Computed values

We ran r2SCAN on Zn3GaAl4 (R-3m) and found that its root-mean-square Fermi speed ⟨v_F²⟩^(1/2) is 13.26 10⁵ m/s, its intraband plasma frequency for a-axis polarisation is 9.97 eV, its plasma frequency along the b axis is 9.97 eV and its c-axis plasma frequency is 10.50 eV. When SrPb4Se5 (I4/mmm) (temperature: 600, bands: hse06, carriers: electrons, doping: 19) is calculated with AMSET without the carriers' screening of phonons (r2SCAN's bands fitted to HSE06's, with spin-orbit coupling), the AMSET electron drift mobility at T = 600 K is 84 cm² V⁻¹ s⁻¹, the AMSET electron mobility along the second-best axis at 600 K is 115 cm² V⁻¹ s⁻¹, the polar optical phonon (POP) fraction of intrinsic electron scattering at 600 K is 98 %, the intrinsic electron–polar-phonon scattering rate at 600 K is 117.6 per ps, the electron drift mobility μ computed using AMSET at a carrier density of 10¹⁹ cm⁻³ and 600 K is 78 cm² V⁻¹ s⁻¹ and the AMSET n-type conductivity at 600 K for n = 10¹⁹ cm⁻³ is 126 S/cm. We ran r2SCAN+rVV10 on Tl2ReTcS4 (No. 148) and found that its calculated minimum direct band gap is 1.12 eV. We ran r2SCAN on La6Al14Sn18Ge2Sb19 (P-3m1) and found that its crystallographic density D_x is 5.09 g cm⁻³, its E_compound − E_competing phases is 58 meV/atom, its cohesive energy per atom is 3.57 eV per atom and its density of states at the Fermi energy is 0.12 per eV per atom. When inverse spinel Mg2SnO4 (No. 74) is calculated with HSE06, the calculated E_gap is 4.5 eV. We ran a learned potential, quasi-harmonic to first order, on a structure that the potential relaxed and DFT didn't on Cu4Hg2Sn (No. 63) and found that its average linear thermal expansion coefficient at 300 K (machine-learning potential) is 17.5 ×10⁻⁶ K⁻¹, its average Grüneisen parameter at 300 K from a machine-learning potential is 2.08, its thermal pressure coefficient at 300 K from a machine-learning potential is 4.95 MPa/K, its a-axis CTE at 300 K (MLIP) is 14.7 ×10⁻⁶ K⁻¹, its linear thermal expansion coefficient along the b axis at 300 K from a machine-learned potential is 17.8 ×10⁻⁶ K⁻¹ and its MLIP-predicted c-axis CTE at 300 K is 19.9 ×10⁻⁶ K⁻¹. We ran r2SCAN+rVV10 on CsPaI6 (No. 166) and found that its lowest optic-mode frequency ω_opt,min is -19 cm^-1 and its maximum zone-center phonon frequency with LO-TO splitting is 185 cm^-1. We ran r2SCAN on KBa2SrTi2Ta2O12 (No. 166) and found that its intraband plasma frequency for a-axis polarisation is 2.12 eV, its plasma frequency along the b axis is 2.12 eV and its c-axis plasma frequency is 0.34 eV. When CsNaHg2F6 (Pmc21) is calculated with r2SCAN, the crystallographic density D_x is 6.47 g cm⁻³, the E_compound − E_competing phases is 53 meV/atom and the cohesive energy per atom is 2.92 eV per atom. We ran HSE06 on YSc3O6 (Ia-3) and found that its calculated minimum direct band gap is 5.48 eV, its calculated electronic band gap E_g with SOC included is 5.43 eV, its crystallographic density D_x is 4.22 g cm⁻³ and its E_compound − E_competing phases is 33 meV/atom. We ran r2SCAN on Mg2NbB6 (P6/mmm) and found that its bulk modulus is 200 GPa. When NiAlSi (P42/mmc) (spin-orbit: if heavy) is calculated with isotropic Eliashberg theory in r2SCAN, the isotropic Eliashberg T_c (r2SCAN, SOC-corrected where applicable) is 0.0 K. When Pd5TlAs (No. 123) is calculated with r2SCAN, the crystallographic density D_x is 11.65 g cm⁻³, the E_compound − E_competing phases is -57 meV/atom, the cohesive energy per atom is 4.01 eV per atom and the density of states at the Fermi energy is 0.15 per eV per atom. When CeHfGeO6 (No. 149) is calculated with r2SCAN, the net magnetic moment μ is 0.0 μB/atom. When Ru2TiSn (P63/mmc) is calculated with r2SCAN+rVV10, the mean atomic volume is 17 A^3/atom. When InSn2Br5 (No. 140) is calculated with r2SCAN+rVV10, the mean atomic volume is 30 A^3/atom.